Calculated properties

[optB88-vdW//rev-vdW-DF2] the reaction CHNH* → CNH* + H* on Si-terminated MnP-type RhSi(011) (axes b < a < c) (remark: the same calculation in rev-vdW-DF2 missed its lab check): forward activation barrier from the adsorbed reactant = 1.24 eV